Compound; Method; Remark; Thermochemical threshold energy at 0 K [eV]
gas-phase dissociative ionization e⁻ + Te(vinyl)Cl → Te(vinyl)⁺ + Cl + 2 e⁻; B2GP-PLYP-D3(BJ)//ωB97X-D3(BJ); not checked against measurements; 10.75